First-principles data

We ran r²SCAN on a Ti atom occupying a Sc lattice site (12-fold site) in Pd4Sc5Si6 [C2/m, no. 12] (1 in every 10 substituted) and found that its density of states within about 0.4 eV of the Fermi level is 0.308 states/eV per atom.
When Zn2CdTe3 [P3m1, no. 156] is calculated with HSE06, the theoretical widest gap near the Fermi level is 1.695 eV and the theoretical gap between filled and empty levels is 1.695 eV.
We ran PBEsol on the (110) surface plane of Ga2GeS [I-42d, no. 122] (slab thickness = 4.0 Å) and found that its ionization potential is 5.22 eV.
When CdNa2SiSe4 [I-42m, no. 121] is calculated with r2SCAN+rVV10 (remark: doubtful), the mean electron mass is 0.22 electron masses.
We ran PBEsol on a (100)-oriented film of Ga3ZnLa (~9 Å thick, outermost Ga replaced by In) and found that its mean distance to the nearest neighbour is 2.697 Å, its height between the outermost atoms is 7.478 Å and its distance from a replaced site to the nearest atom of the rest of the film is 2.653 Å.
We ran PBEsol on SnNiPdZr [F-43m, no. 216] and found that its elastic constant C44 is 64.11 GPa and its Poisson's ratio (Hill average) is 0.411.
We ran r²SCAN on the (001) surface of Ti3Cr2N5 [Immm] (7.3 Å film) and found that its work function is 3.33 eV.
We ran HSE06+D3(BJ) on Ta2ZrHfTe8 [P-3m1, no. 164] and found that its density of states within about 0.4 eV of the Fermi level is 0.367 states/eV per atom.
We ran mBEEF on the (11-20) surface plane of TlYSeTe [P-6m2, no. 187] (slab thickness = 6.3 Å) and found that its ionization potential is 4.67 eV.
We ran PBEsol on a P atom occupying an O lattice site (6-fold site) in ZrSr6O8 [Fm-3m, no. 225] (with 12.5% phosphorus) and found that its net spin moment of the cell is 1 μB and its largest spin moment on one atom is 0.256 μB.
We ran optB88-vdW on a neutral Mo vacancy (14-fold site) in Mo6Ta5Zr [C2/m, no. 12] (24-atom supercell) and found that its density of states within about 0.4 eV of the Fermi level is 0.963 states/eV per atom.
We ran SCAN+rVV10 on orthorhombic CrErO3 and found that its largest spin moment on one atom is 3.061 μB. Measurements on CrErO3 (Pnma) find an ordered moment of 5.2 μB (orthorhombic perovskite, for Er, neutron diffraction).
We ran AM05 on a neutral Cd-on-Te antisite (site 1 of 2) in Cd6SSe2Te3 [P-4m2] (24-atom cell) and found that its net spin moment of the cell is 0.004 μB and its largest spin moment on one atom is 0.000 μB.
When Tl2SeBr6 [I4/m, no. 87] is calculated with PBEsol, the volume is 29.8 Å³ per atom.
We ran SOGGA on a neutral Sc vacancy in Sc2MoO6 [P42/mnm] (36-atom cell) and found that its net spin moment of the cell is 1 μB and its largest spin moment on one atom is 0.770 μB.
We ran rVV10 on PbGeSn2Se3Te [Amm2, no. 38] (remark: doubtful) and found that its hole mass (harmonic mean over directions) is 0.275 m_e.
We ran HSE06 on a (10-10)-oriented film of AuCaSb (~8 Å thick, outermost Au replaced by Ag) and found that its theoretical band gap is 0.51 eV.
When a Pd atom occupying a Nb lattice site in Nb3Se4 [P63/m, no. 176] (1 in every 12 substituted) is calculated with r²SCAN, the density of states within about 0.4 eV of the Fermi level is 0.369 states/eV per atom.
We ran SOGGA on CuCo2NbTi [Pmc21, no. 26] and found that its energy of formation is -0.14 eV per atom.
When the (100) surface plane of NiPd2F8 [C2/m, no. 12] (slab thickness = 13.4 Å) is calculated with HSE06 (remark: not the ground state), the density of states within about 0.2 eV of the Fermi level is 0.072 states/eV per atom, the spin polarisation near the Fermi level is -9.18 % and the largest spin moment on one atom is 1.758 μB.
We ran MVS on PdRh8 [I4/mmm, no. 139] and found that its density of states within about 0.2 eV of the Fermi level is 1.544 states/eV per atom.
We ran r²SCAN on SrCoGe2 [R-3m] and found that its density of states within about 0.4 eV of the Fermi level is 0.525 states/eV per atom, its spin polarisation near the Fermi level is -42.62 % and its largest spin moment on one atom is 1.026 μB.
We ran r²SCAN on Sn5InNi3 [P6/mmm, no. 191] and found that its density of states within about 0.4 eV of the Fermi level is 0.565 states/eV per atom.
When an Al atom occupying a Se lattice site (3-fold site) in Bi2Se3O10 [C2/c, no. 15] (1 in every 6 substituted) is calculated with PBEsol, the net spin moment of the cell is 1 μB and the largest spin moment on one atom is 0.231 μB.